crystal & space group & system & method & remark & heat of formation [eV per atom] & observed \\
\hline
CsInCl$_{3}$ & Fm$\bar{3}$m & - & PBE & - & -1.51 & - \\
SnGeSeTe & Pmc21 & - & rev-vdW-DF2 & - & -0.22 & - \\
PdPtTe$_{2}$Se$_{2}$ & P3m1 & (2,2) superlattice & PBEsol & - & -0.38 & - \\
ordered InP$_{0.5}$Sb$_{0.25}$As$_{0.25}$ & P$\bar{4}$m2 & (2,2) superlattice & PBE & - & -0.17 & - \\
GaBIn2P4 & P-4m2 & 3 + 3 superlattice & PET-MAD-S 1.6 (machine-learned potential) & - & -0.17 & - \\
FeCoPt$_{4}$Ni$_{2}$ & Pmmm & (2,2) superlattice & PBEsol & - & -0.14 & - \\
Zn$_{2}$C$_{2}$Co$_{3}$Ni$_{3}$ & R$\bar{3}$m & (2,2) superlattice & PBE & - & -0.07 & - \\
lithium gallate (LiGaO$_{2}$) & P3m1 & - & SevenNet-0 (machine-learned potential) & - & -1.88 & - \\
Pb2Sn2SeSTe2 & P4/mmm & 1 + 1 superlattice & PET-MAD-S 1.6 (machine-learned potential) & - & -0.40 & - \\
AgCuAl & I4mm & - & MACE-MPA-0 (machine-learned potential) & - & -0.10 & - \\
ZnPbHg2S2Te2 & P3m1 & 3 + 3 superlattice & PBE & - & -0.23 & - \\
TaWS$_{4}$ & P$\bar{6}$m2 & - & rev-vdW-DF2 & - & -1.07 & - \\
Bi2Te2Se & - & sheet & PBE+D3(BJ) & - & -0.21 & - \\
GaAlSb2 & R3m & - & PET-OMAD-S (machine-learned potential) & - & -0.12 & - \\
trigonal Sc$_2$BiYO$_6$ & P$\bar{3}$m1 & (1,1) superlattice & PBEsol & doubtful: it includes the strain energy of another functional's geometry & -3.05 & - \\
Co6NiPd & Pmn21 & 2 + 2 superlattice & SevenNet-l3i5 (machine-learned potential) & - & 0.03 & - \\
heazlewoodite (nickel subsulfide) & - & - & LDA & - & -0.56 & formation enthalpy = -48.5 kcal/mol (heazlewoodite) \\
Co$_{2}$NiPdGeSi$_{3}$ & Pm & (1,1) superlattice & LDA & - & -0.56 & - \\
Ta$_{6}$SnSb & F4$_{1}$32 & (2,2) superlattice & LDA & - & -0.11 & - \\
Ag3Au3InSn & P-6m2 & 3 + 3 superlattice & r2SCAN & - & -0.06 & - \\
AgCuSn & I4/mmm & - & r2SCAN & - & 0.09 & - \\
AuSn2Sb2 & Pban & 2 + 2 superlattice & PBE & - & 0.02 & - \\
Au$_{3}$CuSn$_{4}$ & P2/m & - & PBE & - & -0.15 & - \\
TaWS$_{2}$Se$_{2}$ & Pm & - & r2SCAN & doubtful: it includes the strain energy of another functional's geometry & -0.92 & - \\